Calculated properties

Ti2Ta3V3 in Immm, at 5 GPa
functional: r2SCAN
maximum first-shell bond length around vanadium: 3.147 Å
volumetric strain: -2.748 %

TiVGe2 in #25, biaxial ε∥ = +1.5%, (100) plane
functional: r2SCAN
maximum first-shell bond length around vanadium: 2.952 Å
perpendicular strain ε⊥ along the (100) normal: -1.677 %

V8O15 in #2, +2.25% [010] uniaxial strain
functional: r2SCAN
maximum first-shell bond length around vanadium: 2.147 Å
average Poisson strain: -0.527 %

V2S5 in #11, +1% [010] uniaxial strain
functional: r2SCAN+D3(BJ)
maximum first-shell bond length around vanadium: 2.608 Å

V8CrMo3 in C2/m, +1.5% biaxial strain in the (100) plane
functional: r2SCAN
maximum first-shell bond length around vanadium: 3.112 Å
perpendicular strain ε⊥ along the (100) normal: -1.701 %

TlVF8 in #38, -1% [001] uniaxial strain
functional: HSE06
maximum first-shell bond length around vanadium: 1.952 Å
average Poisson strain: 0.416 %

CaVCrB6 in #44, biaxial ε∥ = +1.6%, (001) plane
functional: r2SCAN
maximum first-shell bond length around vanadium: 2.257 Å
perpendicular strain ε⊥ along the (001) normal: -0.825 %

V2WSiGe5 in #1, -1.2% [010] uniaxial strain
functional: r2SCAN
maximum first-shell bond length around vanadium: 2.799 Å
average Poisson strain: 0.218 %

PrVOSe2 in C2/m, -1% biaxial strain in the (001) plane
functional: PBEsol
maximum first-shell bond length around vanadium: 2.540 Å
perpendicular strain ε⊥ along the (001) normal: 0.736 %

V3CP in #63, biaxial ε∥ = +1%, (001) plane
functional: r2SCAN
maximum first-shell bond length around vanadium: 2.084 Å
perpendicular strain ε⊥ along the (001) normal: -0.802 %

V2ReS6 in Cm, +0.75% uniaxial strain along [010]
functional: r2SCAN+D3(BJ)
maximum first-shell bond length around vanadium: 2.342 Å
average Poisson strain: -0.166 %

VAu2 in #63, biaxial ε∥ = -1%, (001) plane
functional: PBEsol
maximum first-shell bond length around vanadium: 2.806 Å
perpendicular strain ε⊥ along the (001) normal: 0.479 %

BaV3O8 in #12, biaxial ε∥ = -1%, (001) plane
functional: r2SCAN
maximum first-shell bond length around vanadium: 1.907 Å
perpendicular strain ε⊥ along the (001) normal: 0.711 %

V2Cu in #69, biaxial ε∥ = +2.4%, (001) plane
functional: r2SCAN
maximum first-shell bond length around vanadium: 3.246 Å
perpendicular strain ε⊥ along the (001) normal: -2.281 %

ZrVS3Se in Pm, +1.5% uniaxial strain along [010]
functional: rVV10
maximum first-shell bond length around vanadium: 2.526 Å
average Poisson strain: -0.388 %

TiHf2VO8 in #21, biaxial ε∥ = +2%, (100) plane
functional: r2SCAN
maximum first-shell bond length around vanadium: 1.977 Å
perpendicular strain ε⊥ along the (100) normal: -2.328 %